According to r²SCAN+rVV10, Mg2GaSn [#38] has a modulus of elasticity in shear of 24 GPa and an elastic modulus of 62 GPa.
At the r2SCAN meta-GGA level, YMg4Pd [Pmma] shows a modulus of elasticity in shear of 28 GPa and an elastic modulus of 71 GPa.
At the r²SCAN+U level, Sc3VO6 [#148] shows a modulus of elasticity in shear of 82 GPa and an elastic modulus of 216 GPa.
At the r2SCAN meta-GGA level, lithium oxide [#225] shows a modulus of elasticity in shear of 76 GPa and an elastic modulus of 177 GPa. As measured, Li2O (Fm-3m) has a Young's modulus of 140 GPa (ceramic).
At the r2SCAN meta-GGA level, WSn2 [#70] shows a modulus of elasticity in shear of 80 GPa and an elastic modulus of 200 GPa.
At the r2SCAN meta-GGA level, olivine-type Mn2SiS4 [#62] shows a modulus of elasticity in shear of 31 GPa and an elastic modulus of 80 GPa.
At the r²SCAN+U level, CeFe3(BO3)4 [R32] shows a modulus of elasticity in shear of 57 GPa and an elastic modulus of 154 GPa.
At the r2SCAN meta-GGA level, Nd4Pd3Ga [#25] shows a modulus of elasticity in shear of 21 GPa and an elastic modulus of 57 GPa.
According to DFT (PBEsol), molybdenum sesquisulfide [#11] has a modulus of elasticity in shear of 72 GPa and an elastic modulus of 180 GPa.
According to r²SCAN+rVV10, Zn2In2S5 [#160] has a modulus of elasticity in shear of 24 GPa and an elastic modulus of 64 GPa.
At the r²SCAN+rVV10 level, In2MoO6 [P42/mnm] shows a modulus of elasticity in shear of 72 GPa and an elastic modulus of 191 GPa.
At the r2SCAN meta-GGA level, Mg2ZrIr3 [Cmmm] shows a modulus of elasticity in shear of 89 GPa and an elastic modulus of 227 GPa.
At the r²SCAN+U level, AgFeV2O7 [#2] shows a modulus of elasticity in shear of 37 GPa and an elastic modulus of 97 GPa.
At the r2SCAN meta-GGA level, CdIn4As4Se [#160] shows a modulus of elasticity in shear of 26 GPa and an elastic modulus of 67 GPa.
According to r2SCAN meta-GGA, Ag7Te2Br3 [#36] has a modulus of elasticity in shear of 10 GPa and an elastic modulus of 28 GPa.
At the r²SCAN+rVV10 level, Li3Cd2In3 [#160] shows a modulus of elasticity in shear of 11 GPa and an elastic modulus of 29 GPa.